First-principles data

* NbV5Ga2 (Pbam): r2SCAN bare plasma frequency ωpl 2.56 eV, Fermi-surface rms average of vF 2.11 ×10⁵ m/s, λ × ρ0 17.7 ×10⁻¹⁶ Ω m², smallest principal plasma frequency 2.39 eV, maximum plasma frequency 2.73 eV, ρλ along the most favorable axis 15.4 ×10⁻¹⁶ Ω m²
* Zr3Ni12Al (P4/mmm): r2SCAN net spin moment 0.01 μ_B/atom
* V4C2SbS (P-6m2): r2SCAN electric field gradient (EFG) Vzz at carbon nuclei 0.44 ×10²¹ V/m², asymmetry parameter η of the C EFG tensor 0.00, electric field gradient (EFG) Vzz at antimony nuclei -24.5 ×10²¹ V/m², asymmetry parameter η of the Sb EFG tensor 0.00, modulus of the antimony nuclear quadrupole coupling e²Qq/h 322 MHz, maximum antimony nuclear quadrupole resonance (NQR) frequency 96.6 MHz
* Hf3Mn2In3 (P-62m): r2SCAN μ0M 0.36 T, DOS spin polarization at EF -20 %
* Ba5Re3O15Br (P63cm): r2SCAN shifted to the HSE06 gap optical absorption edge at 1 μm⁻¹ (direct transitions only) 4.09 eV, calculated absorption onset relative to the band gap 0.06 eV, optical absorption edge at 10 μm⁻¹ (direct transitions only) 4.69 eV, 589 nm absorption coefficient due to k-conserving transitions 0.00 per μm, ideal solar cell efficiency for a 0.5 μm thick absorber with direct absorption only 0.0 %
* SrEuBr2F2 (P4mm): HSE06 calculated E_gap 3.40 eV
* Ca6RhCu2 (P21/c): r2SCAN number of electrons in occupied 4d states per Rh atom 9.2, Rh 4d-band center vs. EF (occupied states) -2.04 eV, number of electrons in occupied 3d states per Cu atom 9.9, Cu 3d-band center vs. EF (occupied states) -2.83 eV
* ScZr2 (Cmcm): r2SCAN bare plasma frequency ωpl 3.06 eV, Fermi-surface rms average of vF 3.24 ×10⁵ m/s, λ × ρ0 18.3 ×10⁻¹⁶ Ω m², smallest principal plasma frequency 3.00 eV, maximum plasma frequency 3.13 eV, ρλ along the most favorable axis 17.9 ×10⁻¹⁶ Ω m²
* Zr4NiCu (Cmmm): r2SCAN modulus of the copper nuclear quadrupole coupling e²Qq/h 19.4 MHz, maximum copper nuclear quadrupole resonance (NQR) frequency 9.73 MHz
* La4Co2In5 (P2/m): r2SCAN density of electronic states at εF 0.65 per eV per atom
* MgVO2 (Fd-3m): r2SCAN+U average Bader volume of Mg 4.4 Å³, average Bader volume of V 9.5 Å³, average Bader volume of O 12.4 Å³
* Sr2RhAl2 (R-3m): r2SCAN ρλ along the worst axis 198 ×10⁻¹⁶ Ω m²
* Rb6AlAs3 (P21/m): r2SCAN+rVV10 effective mass of holes at 7° to the ab-plane normal 1.2 m_e, mh* (∥ b) 2.3 m_e, hole effective mass at 7° from the a axis 2.7 m_e
* NaBa3RuIrO9 (P63mc): r2SCAN Ru–O nearest-neighbor distance 1.85 angstrom, Ir–O nearest-neighbor distance 1.87 angstrom, Na–O nearest-neighbor distance 2.22 angstrom, Ba–O nearest-neighbor distance 2.93 angstrom
* Sr2PdCu3As4 (P-4m2): r2SCAN number of electrons in occupied 4d states per Pd atom 9.4, Pd 4d-band center vs. EF (occupied states) -3.16 eV, number of electrons in occupied 3d states per Cu atom 9.7, Cu 3d-band center vs. EF (occupied states) -3.29 eV, number of electrons in occupied 4s states per As atom 1.8, As 4s-band center vs. EF (occupied states) -11.23 eV
* KTl2InF6 (P21/c): r2SCAN number of electrons in occupied 5s states per In atom 0.4, band center ε_5s − E_VBM of occupied In states -4.74 eV, number of electrons in occupied 5p states per In atom 0.6, band center ε_5p − E_VBM of occupied In states -3.35 eV, number of electrons in occupied 2p states per F atom 5.7, band center ε_2p − E_VBM of occupied F states -2.22 eV